Calculated properties

[MACE-MPA-0 (machine-learned potential)] Co₂CSe in Pmn2₁, No. 31, (100) face, slab thickness = 5.6 Å: surface formation energy = 0.57 J/m^2
[rSCAN] CsNbF₆ in R3̄, No. 148, (112̄0) face, slab thickness = 8.0 Å (remark: doubtful: it includes the strain energy of another functional's geometry): surface formation energy = 0.10 J/m^2
[PET-MAD-S 1.6 (machine-learned potential)] CsCdBr3 in P63/mmc, (10-10) surface, 6.8 Å film: surface formation energy = 0.12 J/m^2
[PBE] rock salt ScSb, (001) face, slab thickness = 5.9 Å: surface formation energy = 0.51 J/m^2
[PBEsol] ZrCd₂ in I4/mmm, No. 139, (110) face, slab thickness = 6.6 Å: surface formation energy = 1.33 J/m^2
[PBEsol] ordered GaP₀.₅As₀.₅ in P3m1, No. 156, (112̄0) face, slab thickness = 5.9 Å: surface formation energy = 0.72 J/m^2
[PBE] ordered CdS₀.₅Se₀.₅ in R3̄m, No. 166, (112̄0) face, slab thickness = 4.0 Å: surface formation energy = 0.30 J/m^2
[r²SCAN] TiW₂CN₂ in P6̄m2, No. 187, (112̄0) face, slab thickness = 7.2 Å: surface formation energy = 3.49 J/m^2
[PBE] PdZnAl₄ in I422, No. 97, (100) face, slab thickness = 6.2 Å: surface formation energy = 1.01 J/m^2
[PBEsol] ordered Ga₀.₅Al₀.₅Bi in P3m1, No. 156, (112̄0) face, slab thickness = 6.7 Å: surface formation energy = 0.40 J/m^2
[r²SCAN] GeSi₃C₃Sn in R3m, No. 160, (112̄0) face, slab thickness = 5.0 Å (remark: doubtful: it includes the strain energy of another functional's geometry): surface formation energy = 1.31 J/m^2
[PET-MAD-S 1.6 (machine-learned potential)] SnPtTe₄ in Imma, No. 74, (110) face, slab thickness = 5.7 Å: surface formation energy = 0.28 J/m^2
[MACE-MPA-0 (machine-learned potential)] Zr in Fm-3m, (001) surface, 11.2 Å film: surface formation energy = 1.35 J/m^2 [experiment: Zr (α (hcp), P63/mmc): mean surface energy 1.9 J/m²]
[LDA] MoN in P6₃/mmc, No. 194, (112̄0) face, slab thickness = 5.7 Å (remark: doubtful: it includes the strain energy of another functional's geometry): surface formation energy = 2.93 J/m^2
[LDA] SiC in P6₃/mmc, No. 194, (101̄0) face, slab thickness = 7.4 Å: surface formation energy = 3.57 J/m^2 [experiment: SiC (hexagonal, P63mc): mean surface energy 3 J/m²]
[LDA] MoIrCuAl₆ in I4mm, No. 107, (100) face, slab thickness = 6.0 Å: surface formation energy = 1.59 J/m^2
[PBE] KAlF₄ in I4̄m2, No. 119, (100) face, slab thickness = 14.6 Å: surface formation energy = 0.16 J/m^2
[SCAN] Al4AsSb3 in R3m, (11-20) surface, 10.7 Å film (remark: doubtful: it includes the strain energy of another functional's geometry): surface formation energy = 0.66 J/m^2
[RPBE] IrPdGe in P4/nmm, No. 129, (100) face, slab thickness = 7.7 Å (remark: doubtful: it includes the strain energy of another functional's geometry): surface formation energy = 1.26 J/m^2
[SevenNet-0 (machine-learned potential)] In₂AlP₂Sb in I4mm, No. 107, (100) face, slab thickness = 3.7 Å: surface formation energy = 0.27 J/m^2
[r²SCAN] ScIn₂N₃ in Cmc2₁, No. 36, (100) face, slab thickness = 16.0 Å: surface formation energy = 1.53 J/m^2
[MEAM (force field)] osbornite (TiN), (110) face, slab thickness = 10.4 Å: surface formation energy = 3.26 J/m^2
[SevenNet-l3i5 (machine-learned potential)] AlGa₂N₃ in Imm2, No. 44, (100) face, slab thickness = 6.3 Å: surface formation energy = 1.86 J/m^2
[SevenNet-l3i5 (machine-learned potential)] TiNiSi₄ in R3̄m, No. 166, (112̄0) face, slab thickness = 5.5 Å: surface formation energy = 1.51 J/m^2
[r²SCAN] TiNbRu₄Al₂ in R3̄m, No. 166, (101̄0) face, slab thickness = 6.2 Å (remark: doubtful: it includes the strain energy of another functional's geometry): surface formation energy = 2.96 J/m^2
[r²SCAN] RuNiAl3 in I4mm, (110) surface, 6.5 Å film: surface formation energy = 1.73 J/m^2
[PBE] rhombohedral BiAlO₃, (112̄0) face, slab thickness = 5.4 Å: surface formation energy = 0.72 J/m^2
[MACE-MPA-0 (machine-learned potential)] A-type Sc₂O₃, (0001) face, slab thickness = 5.5 Å: surface formation energy = 0.56 J/m^2
[optB86b-vdW] W₃GeSi₅ in Fmm2, No. 42, (010) face, slab thickness = 6.8 Å (remark: doubtful: it includes the strain energy of another functional's geometry): surface formation energy = 2.64 J/m^2
[PET-MAD-S 1.6 (machine-learned potential)] ordered Zr₀.₅Ti₀.₅ in P3̄m1, No. 164, (101̄0) face, slab thickness = 5.3 Å: surface formation energy = 1.79 J/m^2
[PBE] NiAg₂Cu₂Al₅ in Cm, No. 8, (010) face, slab thickness = 6.1 Å (remark: doubtful: it includes the strain energy of another functional's geometry): surface formation energy = 1.17 J/m^2
[PBEsol] α-MoSi₂, (001) face, slab thickness = 3.9 Å: surface formation energy = 2.58 J/m^2